Computed values

gaseous MnCl3⁻, anion of: manganese trichloride by ωB97M-V//ωB97X-D3(BJ) → GS spin multiplicity 6
cyclo[C(CH2CH3)CH2CH2CH2CH2] adsorbed on Al/Ir-terminated IrAl(110) by rev-vdW-DF2 → Bader charge on the adsorbate (net) -0.19 e, adsorption-induced work function change at a coverage of one adsorbate per 1.02 nm² -0.70 eV, ω_max of the adsorbate (harmonic) 3013 cm-1
otherwise H-terminated Si(110), reaction I* + H* → HI(g) (recombinative desorption) at two top atoms that surface each other across a trough (Si-I and Si-H), 1.25 nm² supercell by rev-vdW-DF2//r2SCAN+rVV10 (remark: not checked against measurements) → ΔE_rxn (separated products) 3.11 eV
rutile GeO2, interstitial Na atom (Na_i) by DD-RSH-CAM (remark: a lower state may be missing; this method missed its lab check) → q_max (stable charge states) 1 e, lowest stable charge state q 0.00 e
Ga (space group Cmcm), single-crystalline, (100) top surface, in-plane current with I ⟂ [001], specularity parameter p = 0 at all surfaces by r2SCAN + a Boltzmann size-effect model (remark: the lattice has imaginary phonons at 295 K in one or more functionals) → thin-film resistivity at 295 K and 5 nm thickness 15.5 uOhm cm, thin-film resistivity at 295 K and 10 nm thickness 12.7 uOhm cm, thin-film resistivity at 295 K and 20 nm thickness 11.4 uOhm cm
low-density non-crystalline InGaZnO4 (mass density 5.53 g/cm³), O atom (of a hydroxyl; neighbours Zn at 2.12 Å (which has 4 O), In at 2.17 Å (5 O), In at 2.21 Å (6 O); H at 0.986 Å; 0.99 Å from the defect) at interstitial H (charge +1; as a hydroxyl; nearest metals In at 2.5 Å, Zn at 2.6 Å, In at 2.6 Å, Zn at 2.7 Å and Ga at 2.9 Å) by LAK with a full core hole on r2SCAN geometries (remark: such values missed their lab check; a learned potential made the glass; includes a lasting rearrangement of the glass) → O K-edge XANES onset shift (same atom, with defect minus without) 1.73 eV, E_centroid(with defect) − E_centroid(without defect) for the same atom's O K-edge absorption 1.07 eV
substrate-free Hf0.5Zr0.5O2 film with a thickness of 2 cation layers, cut parallel to the (100) plane of the polar Pca21 crystal, polar axis ∥ c, alternating Hf/Zr planes, relaxed in-plane cell, as-cut areas, clean, +/− faces from as-cut P by r2SCAN+rVV10 (remark: not checked against measurements; the film left that phase as it relaxed, and what it became depends on the search) → ⟨M–O⟩ bond length of 2-coordinated O at the positive polar (P⁺) termination 1.96 angstrom, ⟨q_Bader⟩ of O_2c at the positive polar surface -1.22 e, ⟨M–O⟩ bond length of 4-coordinated O at the positive polar (P⁺) termination 2.22 angstrom, ⟨q_Bader⟩ of O_4c at the positive polar surface -1.38 e
clean Cu(111) surface, O atom (in OH; bonded to H, and to 3 Cu of the surface) of reacted H2O2 (split into 2 × OH (on Cu)), 1.14 nm⁻² coverage by PBEsol ΔSCF on r2SCAN+rVV10 geometries (remark: not checked against measurements; other products may be lower) → O 1s core-level shift relative to O bonded to H and O in gas-phase H2O2 (adsorbate-free surface's work function added) -4.76 eV
isolated neutral Ca–Ta diatomic system, lowest electronic state found, unrestricted calculation by scalar-relativistic LDA (remark: unlike r2SCAN's) → N↑ − N↓ at 1.6 Å separation 1, N↑ − N↓ at 1.8 Å separation 1
gas-phase dissociative ionization e⁻ + ZnHMe → ZnMe⁺ + H + 2 e⁻ by ωB97M-V//ωB97X-D3(BJ) (remark: not checked against measurements) → thermochemical threshold E_th(0 K) 10.66 eV
one Si atom occupying the Co lattice site 0.9 Å below the Co/Si-terminated (100) face of CoSi, structural relaxation displaces silicon from the site by RPBE on rescaled rev-vdW-DF2 geometries (remark: the same calculation in rev-vdW-DF2 missed its lab check on pure metals) → segregation energy ΔE_seg referenced to a like site 4.3 Å beneath the surface (negative values favour this site) -1.51 eV
hydrogenated amorphous Si network (H12Si108) in which 10% of the atoms are H, reaction Si-Si + H2 → Si-H + H-Si of one molecule with one Si-Si bond, at the bond giving the lowest saddle point located by r2SCAN on r2SCAN+rVV10 geometries (remark: barely checked against measurements; a learned potential made the glass; probably about 0.2 eV too low, to judge by coupled cluster on molecules) → E_a (from the molecule's lowest state next to the bond) 0.63 eV
In-Zn-O in the amorphous phase (In:Zn at. ratio 1:2), In atom (neighbours O at 2.18, 2.21, 2.24 and 2.36 Å; H at 2.04 Å; nearest metal Zn at 2.98 Å; 2.04 Å from the defect) with the most spin in its sphere at an O vacancy holding one H (charge 0; as H on metal; the missing O was bonded to 1 In and 2 Zn; nearest metals Zn at 1.8 Å, Zn at 2.0 Å, In at 2.1 Å, In at 3.2 Å and Zn at 3.3 Å) by DFT (r2SCAN) (remark: not checked against measurements; a learned potential made the glass; it may ionize in a larger cell; this method's Ga and In couplings were 30 to 70% too small in two measured radicals; the isotropic part lacks core polarization; this form is never the stable one in HSE06) → isotropic part of the ¹¹⁵In hyperfine tensor 2305 MHz, smallest-magnitude principal value of the ¹¹⁵In hyperfine tensor 2259 MHz, intermediate-magnitude principal value of the ¹¹⁵In hyperfine tensor 2265 MHz, ¹¹⁵In HFCC (largest-magnitude principal component) 2392 MHz
Ta2V3Si (space group P6_3/mmc), structure optimized with r2SCAN by hybrid DFT (HSE06) → Sharvin conductance per unit area through the (0001) plane 0.647 ×10¹⁵ S/m², Sharvin conductance per unit area through the (10-10) plane 0.448 ×10¹⁵ S/m², Sharvin conductance per unit area through the (11-20) plane 0.453 ×10¹⁵ S/m², Sharvin conductance per unit area through the (10-11) plane 0.518 ×10¹⁵ S/m²
aqueous conversion of [Sn(C2H3N3)(H2O)3]²⁺ (distorted seesaw, singlet, ligand bound by 1 ring N, protonated at ring N) to [Sn(C2H3N3)(H2O)2]²⁺ (trigonal pyramidal, singlet, ligand bound by 1 ring N, protonated at ring N), balanced by liquid water; ligand, in any protonation state: 1,2,4-triazole by LC-ωPBE-D3(BJ)/SMD//B3LYP-D4 with no outer waters (remark: not checked against measurements) → Gibbs energy change under standard-state conditions at 25 °C 10.0 kJ mol⁻¹
amorphous Si3N4 with 4.3 NH2 and 4.3 NH per nm², carrying the product of Ru(dmbd)(CO)3 → Ru(dmbd)(CO)2* + CO, H2 adsorbed, surface cell area 1.16 nm² by HSE06-D3(BJ)//r2SCAN+rVV10 (remark: not checked against measurements; one patch of a glass that a learned potential made; the slab has a lower form) → molecular adsorption energy (negative if bound) -0.09 eV
amorphous In-Ga-Zn-O (In:Ga:Zn = 2:3:1), Ga atom (with a share of the trapped electrons; neighbours O at 1.89, 1.93 and 1.98 Å; nearest metal Ga at 2.59 Å; 1.46 Å from the defect) at an O vacancy (charge 0; the missing O was bonded to 1 In and 2 Ga; nearest metals Ga at 1.5 Å, Ga at 1.5 Å, In at 2.3 Å, Ga at 2.7 Å and Ga at 3.5 Å) by HSE06 on r2SCAN geometries (remark: such values missed their lab check; a learned potential made the glass) → ⁷¹Ga quadrupolar coupling constant C_Q -21.1 MHz, electric field gradient asymmetry parameter 0.38
pseudomorphic Al0.25Ga0.75N on GaN(0001), N atom (bonded to 4 Ga at 1.94 to 1.96 Å; 5.0 Å from the defect's centre; 1.0 Å into the GaN from the interface at the N face (000-1) of GaN) at interstitial H (charge -1; 0.3 Å into the Al0.25Ga0.75N from the interface at the N face (000-1) of GaN) in a stack by PBEsol ΔSCF on HSE06 geometries (remark: atoms' shifts narrowly missed their lab check; one small model of the interface; the alloy is an ordered stand-in) → N 1s XPS chemical shift relative to the average binding energy inside defect-free GaN -0.30 eV, N 1s initial-state shift with respect to the average binding energy in the interior of the GaN without the defect -0.32 eV, total N 1s BE shift minus its initial-state part (ref. mean line inside defect-free GaN) 0.02 eV
added Ir atom in a-Ta40W35Si25, largest-void insertion with ionic relaxation, mean of the per-site values by DFT (r2SCAN) (remark: a learned potential made the glass) → QTAIM charge of Ir at the saddle point of the hop with the smallest migration barrier -1.84 e, Ir Bader volume in the transition state for the lowest-barrier migration hop 20.8 Å3, on-site magnetic moment of iridium at the saddle point of the lowest-activation-energy hop 0.0 μ_B, NN distance of Ir (saddle point, lowest-barrier hop) 2.35 angstrom
W(110) with Ir in a quarter of its top layer by RPBE (remark: the added element's arrangement is assumed) → E_vac − E_F 4.62 eV
interstitial O in amorphous In-Ga-Zn oxide (In:Ga:Zn = 5:1:6), at a site where it rests at charge 0 as a peroxide ion, with O bonded to In at 2.17 Å, Zn at 2.21 Å, In at 2.55 Å, and O bonded to In at 2.13 Å, In at 2.38 Å, In at 2.41 Å by DFT (r2SCAN) (remark: a learned potential made the glass; not checked against measurements, and a related check on crystals missed; a single hole may be bound too weakly; one site in one model; in a larger cell the conduction band may take its electrons) → (1−/2−) defect level below the bottom of the conduction band 0.36 eV, (1−/2−) defect level above the top of the valence band 0.61 eV
Pca2_1 Hf0.5Zr0.5O2(001) ferroelectric capacitor with Si-terminated CoSi2(001) electrodes under short-circuit boundary conditions, ordered-alloy film of 8 cation layers, fluorite-structure CoSi2 strained to the film lattice, monodomain with sharp interfaces, polarization relative to the cubic fluorite phase by RPBE on r2SCAN+rVV10 geometries (remark: the same calculation in r2SCAN+rVV10 missed its lab check; the electrode is strained by up to 5.1%; includes any change in the interface's bonding) → switching-induced shift of the electron injection barrier (P away from minus toward the electrode) 0.08 eV
amorphous Al2O3 with 7.2 OH/nm², reaction MoCl5 → MoCl4* + Cl* at a full inhibitor layer of trichloro(propyl)silane (bound by Si(nPr)Cl3 + H* → SiC3H7Cl2* + HCl; 2.7 per nm²), surface cell area 1.11 nm² by r2SCAN+rVV10 (remark: not checked against measurements; from a constrained structure, not a true saddle; one patch of a glass that a learned potential made; the slab has a lower form) → E_TS − E(separated reactants) 0.67 eV, barrier height measured from the adsorbed state 1.50 eV, transition-state destabilization by the inhibitor (positive if raised), inhibited minus uninhibited surface at their respective best sites 2.43 eV
SrF2(111) slab, reaction Sr(CH3)2* → Sr vacancy + Sr(CH3)2(g) at a top Sr atom (originally bonded to 7 F), 1.29 nm² supercell by HSE06-D3(BJ)//r2SCAN+rVV10 (remark: not checked against measurements) → ΔE_des of the etch product 5.92 eV
loss of one H atom from adsorbed NH2NH to the Ru(0001) surface, leaving NHNH* and H* by optB88-vdW//rev-vdW-DF2 (remark: not checked against measurements) → reaction energy E_rxn, non-interacting separate adsorbates 0.04 eV
Sc5Pd4Si6 (space group Immm), relaxed using the r2SCAN functional, a the shortest axis and c the longest by LAK + Boltzmann transport with a constant mean free path (remark: the same calculation in r2SCAN missed its lab check; so anisotropic that a polycrystal's value can lie far from the mean) → low-field Hall coefficient R_0 for H ∥ a at T = 295 K -9.22 ×10⁻¹⁰ m³/C, weak-field ordinary Hall coefficient at 295 K with the magnetic field along the b axis 5.24 ×10⁻¹⁰ m³/C, low-field ordinary Hall coefficient R_H at 295 K for B ∥ c 12.1 ×10⁻¹⁰ m³/C, 295 K ordinary Hall coeff. (low field, avg. over directions, − for electrons, + for holes) 2.70 ×10⁻¹⁰ m³/C
gaseous RhCp(C2H4)2, name: (cyclopentadienyl)bis(ethylene)rhodium by ωB97M-V without VV10//ωB97X-D3(BJ) (remark: not checked against measurements) → rotationally averaged electronic polarisability in the static limit 20.2 Å3
ZrN (space group Fm-3m), Pt substitutional on N (PtN) by optB86b-vdW on r2SCAN geometries (remark: not checked against measurements) → Pt impurity formation energy, referenced to bulk Pt and N2 5.79 eV
gaseous Ru(OH)2, name: dihydroxoruthenium by ωB97M-V without VV10//ωB97X-D3(BJ) (remark: not checked against measurements) → rotationally averaged electronic polarisability in the static limit 6.92 Å3
monoclinic HfO2 (space group P2_1/c), As substitutional on O (AsO), charge 0, spin 1/2, on the O site with 3 Hf at a mean 2.08 Å, about C1 symmetry, nucleus: Hf with 6 O at 2.02 to 2.24 Å and 1 As at 2.79 Å, 2.79 Å from the atom with the most spin by hybrid DFT (HSE06) (remark: this charge is never the stable one) → Voronoi spin population of the atom 0.040 electrons, atomic s spin population ρ_s (PAW sphere) 0.001 electrons, local p-channel spin population (PAW-sphere projection) 0.001 electrons, d contribution to the site's PAW-sphere spin magnetisation 0.025 electrons
amorphous In-Ga-Zn oxide (In:Ga:Zn = 3:1:2), O atom (neighbours Zn at 1.99 Å (which has 4 O), In at 2.14 Å (5 O), In at 2.30 Å (5 O), In at 2.39 Å (4 O); 2.97 Å from the defect) at an O vacancy (charge 0; the missing O was bonded to 3 In and 1 Zn; nearest metals Zn at 1.5 Å, In at 2.0 Å, In at 2.4 Å, In at 2.7 Å and In at 3.4 Å) by HSE06 on r2SCAN geometries (remark: such values missed their lab check; a learned potential made the glass; includes a lasting rearrangement of the glass) → ¹⁷O QCC (C_Q) -0.41 MHz, electric field gradient asymmetry parameter 0.52
dehydrated amorphous SiO2 surface exposing strained silicon atoms and bearing 1.4 free OH groups per square nanometer, O atom (bonded to S) of intact adsorbed MeSO3H, 0.69 nm⁻² coverage by r2SCAN on r2SCAN+rVV10 geometries (remark: one small patch, and a learned potential made the glass; the surface is metastable, as it has a lower form; at best metastable, as a reacted form is lower) → Bader effective charge of oxygen in the ground state -1.28 e, Bader charge of O with the core hole (hole charge included) -0.69 e, change in adsorbate Bader electron population from the ground state to the core-hole state (overestimates electron transfer) 0.11